First-principles data

binary-encounter-Bethe (BEB) theory on Hartree-Fock orbitals with an ωB97M-V threshold gives gaseous AlF2I (name: difluoroiodoaluminium) (remark: not checked against measurements) a k<sub>ion</sub> (Maxwellian electrons, k<sub>BT</sub> = 2 eV) of 2.3e-16 m³/s, a k<sub>ion</sub> (Maxwellian electrons, k<sub>BT</sub> = 3 eV) of 1.9e-15 m³/s, a k<sub>ion</sub> (Maxwellian electrons, k<sub>BT</sub> = 5 eV) of 1.2e-14 m³/s and a k<sub>ion</sub> (Maxwellian electrons, k<sub>BT</sub> = 10 eV) of 6.2e-14 m³/s.
r2SCAN+rVV10 predicts that the band of the symmetric Ge-H stretch of GeH2 bonded to Ge and Si (one mode per cell) at the reacting site after the step Ge2H6(g) → Ge2H5* + H* (at neighbouring atoms of two dimers in one row (bare Si and bare Si)) on Si(001)-2×1 surface without adsorbates (simulation cell of 2.4 nm²) (remark: not checked against measurements; this method's intensities are noisy on Si and Ge, and weak ones by twofold or more; the product may have lower forms) has an out-of-plane IR intensity per cell of 19 km/mol.
RPBE//rev-vdW-DF2 gives the reaction NH<sub>3</sub>* + O* → NH<sub>2</sub>* + OH* on the Mo(111) surface (remark: not checked against measurements) a reaction energy for separately adsorbed reactants and products of -0.15 eV.
a collision-limit estimate on ωB97M(2)//PBE0-D3(BJ) predicts that the gas-phase reaction TaCl(NMe2)4 → Ta(NMe2)4 + Cl (remark: not checked against measurements) has a log10 of the upper-bound first-order rate constant (s⁻¹) in the high-pressure limit at 200 °C of -30.1, a log10 of the upper-bound first-order rate constant (s⁻¹) in the high-pressure limit at 300 °C of -21.9 and a log10 of the upper-bound first-order rate constant (s⁻¹) in the high-pressure limit at 400 °C of -16.2.